Relaxed structures from a DFT study of the reaction Ni(CH2CHCH2)2* → Ni(CH2CHCH2)* + CH2CHCH2* on Ni/Si-terminated NiSi(111) precovered with 5.2 CH3 per nm²

They can include metastable forms and reference structures, such as a clean host or a free molecule. Learned potentials proposed many of the starting structures, and made any amorphous part.

A slab (C6H18Ni42Si48), relaxed in rev-vdW-DF2 with the first 51 atoms held:
114
Lattice="12.2077 0 0 -3.6401 9.4845 0 0 0 25" pbc="T T F"
Si 10.925 0.632 6
Si 5.643 3.794 6
Si 0.36 6.955 6
Ni 10.224 2.833 6.214
Ni 4.942 5.995 6.214
Ni -0.341 9.156 6.214
Si 5.426 0.475 6.349
Si 0.144 3.637 6.349
Si 7.069 6.798 6.349
Si 1.746 1.488 6.425
Si 8.671 4.65 6.425
Si 3.389 7.811 6.425
Ni 3.874 2.291 6.56
Ni -1.409 5.453 6.56
Ni 5.516 8.614 6.56
Si 8.455 1.331 6.774
Si 3.172 4.492 6.774
Si -2.11 7.654 6.774
Ni 6.365 2.25 7.511
Ni 1.083 5.412 7.511
Ni 8.008 8.573 7.511
Ni -0.119 1.743 7.78
Ni 6.806 4.905 7.78
Ni 1.523 8.066 7.78
Si 9.998 2.662 8.517
Si 4.716 5.824 8.517
Si -0.567 8.985 8.517
Ni 2.372 1.702 8.731
Ni 9.297 4.863 8.731
Ni 4.015 8.025 8.731
Si 6.102 0.357 8.942
Si 4.499 2.505 8.866
Si 0.82 3.518 8.942
Si -0.783 5.667 8.866
Si 7.745 6.68 8.942
Si 6.142 8.828 8.866
Ni 8.229 1.16 9.077
Ni 2.947 4.321 9.077
Ni -2.336 7.483 9.077
Si 0.603 0.2 9.291
Si 7.528 3.361 9.291
Si 2.246 6.522 9.291
Ni 10.721 1.119 10.028
Ni 5.438 4.28 10.028
Ni 0.156 7.441 10.028
Ni 4.236 0.612 10.296
Ni -1.046 3.773 10.296
Ni 5.879 6.934 10.296
Si 2.147 1.531 11.033
Si 9.072 4.692 11.033
Si 3.789 7.854 11.033
Ni 6.702 0.552 11.322
Ni 1.456 3.728 11.267
Ni 8.354 6.908 11.261
Si 5.244 2.395 11.414
Si 3.614 4.516 11.447
Si -0.069 5.532 11.396
Si -1.703 7.646 11.432
Si 6.795 8.724 11.414
Ni 0.41 0.01 11.537
Si 8.854 1.376 11.455
Ni 7.368 3.202 11.621
Ni 2.081 6.313 11.556
Si 6.586 5.404 11.731
Si 1.199 8.453 11.732
Si -0.315 2.219 11.782
Ni -0.776 9.428 12.528
Ni 4.425 6.306 12.748
Ni 3.375 2.511 12.765
Ni 9.771 3.119 12.77
Ni -1.921 5.725 12.802
Ni 5.014 8.938 12.918
Ni 2.707 8.191 13.328
Ni 7.539 8.723 13.515
Si 4.781 0.535 13.627
Si 1.397 3.505 13.642
Ni 0.562 5.71 13.566
Si 8.271 6.497 13.62
Ni 5.808 2.5 13.659
Ni 6.435 4.971 13.831
Si 1.044 0.017 13.88
Ni -0.35 1.868 13.978
Si 4.251 4.243 13.972
Si -0.889 7.499 13.95
Si 9.642 1.154 14.098
Si 7.906 3.187 14.226
Si -0.983 4.168 14.297
Si 5.961 7.229 14.282
Si 2.626 6.062 14.391
Si 7.139 0.647 14.471
C 10.399 1.144 15.894
H 11.455 1.515 15.96
C 7.976 3.718 16.087
H 10.441 0.104 16.24
C -1.037 4.458 16.182
H 8.538 4.653 16.211
C 5.838 7.145 16.185
C 2.489 6.269 16.287
C 6.969 0.45 16.371
H 6.938 3.896 16.405
H -1.437 5.466 16.376
H -0.001 4.431 16.549
H 5.454 6.167 16.511
H 1.578 6.845 16.511
H 9.824 1.757 16.601
H 6.853 7.263 16.595
H 5.197 7.933 16.602
H 2.814 8.996 16.616
H 10.583 3.729 16.748
H 2.389 5.268 16.738
H 3.351 6.768 16.744
H 6.362 1.282 16.756
H 8.397 2.953 16.755
H 7.936 0.464 16.894
